DFT (PBEsol) gives GeZr (Cmcm) (+3% biaxial strain in the (001) plane) an atomic volume of 18.9 Å³/atom.
WC predicts that In2Pd (I4/mcm) has a min. optical phonon freq. at Γ (imag. as negative) of 74.76 1/cm.